Task: estimate the r²SCAN result for a sheet of WTe2.
Answer: ionization potential (IP) 4.86 eV